Calculated properties

[PBEsol] RuCo (001) [No. 63], slab thickness = 5.9 Å: mean nearest-neighbour distance = 2.397 angstrom, slab thickness between the outermost nuclei = 4.046 angstrom, minimum interatomic distance = 2.316 angstrom
[PBEsol] 2H-AlP (11-20), slab thickness = 5.8 Å: mean nearest-neighbour distance = 2.330 angstrom, slab thickness between the outermost nuclei = 4.212 angstrom, minimum interatomic distance = 2.304 angstrom
[PBEsol] CoSe [P63/mmc], (11-20) surface, 8.9 Å film: mean nearest-neighbour distance = 2.306 angstrom, slab thickness between the outermost nuclei = 7.240 angstrom, minimum interatomic distance = 2.227 angstrom
[PBE] AlLaGe (110) [No. 109], slab thickness = 4.6 Å: mean nearest-neighbour distance = 2.703 angstrom, slab thickness between the outermost nuclei = 3.167 angstrom, minimum interatomic distance = 2.495 angstrom
[r2SCAN] Al2InGa3Sb6 [Cm], (010) surface, 6.6 Å film: mean nearest-neighbour distance = 2.669 angstrom, slab thickness between the outermost nuclei = 5.171 angstrom, minimum interatomic distance = 2.641 angstrom
[LDA] WAl2 [Cmmm], (100) surface, 3.7 Å film: mean nearest-neighbour distance = 2.596 angstrom, slab thickness between the outermost nuclei = 2.422 angstrom, minimum interatomic distance = 2.455 angstrom
[PBE] PtRh (11-20) [No. 166], slab thickness = 8.3 Å: mean nearest-neighbour distance = 2.653 angstrom, slab thickness between the outermost nuclei = 6.775 angstrom, minimum interatomic distance = 2.602 angstrom
[r2SCAN] fcc Au (001), slab thickness = 8.3 Å: mean nearest-neighbour distance = 2.906 angstrom, slab thickness between the outermost nuclei = 6.140 angstrom, minimum interatomic distance = 2.906 angstrom
[PBE] L12 Pd3Sn [Pm-3m], (111) surface, 11.7 Å film: mean nearest-neighbour distance = 2.826 angstrom, slab thickness between the outermost nuclei = 9.323 angstrom, minimum interatomic distance = 2.809 angstrom
[PBEsol] SnCo2V (110) [No. 225], slab thickness = 8.4 Å: mean nearest-neighbour distance = 2.386 angstrom, slab thickness between the outermost nuclei = 6.990 angstrom, minimum interatomic distance = 2.294 angstrom
[PBEsol] 1T-NiTe2 [P-3m1], (10-10) surface, 10.0 Å film: mean nearest-neighbour distance = 2.504 angstrom, slab thickness between the outermost nuclei = 8.631 angstrom, minimum interatomic distance = 2.500 angstrom
[PBEsol] ZnCdO2 (010) [No. 26], slab thickness = 12.0 Å: mean nearest-neighbour distance = 2.002 angstrom, slab thickness between the outermost nuclei = 9.882 angstrom, minimum interatomic distance = 1.940 angstrom